Simulation summary

We ran r2SCAN with spin–orbit coupling on Cu2HgSiTe2Se2 (space group C2, #5) (remark: The undoped crystal's own electrons and holes change the coefficient by 10 μV/K or more up to 10¹⁹ per cm³ at 600 K and up to 10²⁰ at 900 K, and the second set's often at heavier doping and lower temperature too. Those values, of which some even have their sign reversed, hang on the gap, and on giving electrons and holes the same relaxation time. r2SCAN usually makes a gap too narrow. HSE06 gives these bands a gap of 0.76 eV) and found that its intrinsic Seebeck coefficient along the direction of highest electrical conductivity at room temperature is -68 uV/K, its intrinsic Seebeck coefficient along the direction of highest electrical conductivity at 600 K is -71 uV/K, its intrinsic Seebeck coefficient along the direction of highest electrical conductivity at 900 K is -117 uV/K, its Seebeck coeff. (intrinsic, 2nd most conductive direction, 300 K) is -261 uV/K, its Seebeck coeff. (intrinsic, 2nd most conductive direction, 600 K) is -188 uV/K and its Seebeck coeff. (intrinsic, 2nd most conductive direction, 900 K) is -161 uV/K.

When SrInAlTe4 (space group P4/nbm) is calculated with HSE06 with spin–orbit coupling, the Seebeck coefficient S_a of the undoped material at 900 K is -409 uV/K and the Seebeck coefficient along c at zero doping and T = 900 K is -513 uV/K.